DFT results

OFR2 gives Si5CGe4 (space group R3m) (-1% strain applied along the [0001] axis) a near-Fermi-level density of states (DOS, window half-width ≈ 0.2 eV) of 0.059 states/eV per atom.